First-principles data

formula & space group & functional & electronic density of states near the Fermi level (within about 0.2 eV) [states/eV per atom] & mean Fermi velocity ⟨vF⟩ [10⁵ m/s] & Hill shear modulus [GPa] & aggregate Young's modulus Y (VRH) [GPa] & elastic stiffness coefficient c11 [GPa] & elastic stiffness coefficient c12 [GPa] \\
\hline
NiSe & P4_2/mmc & r2SCAN meta-GGA & 0.525 & 1.590 & 16.57 & 46.94 & 155.1 & 22.29 \\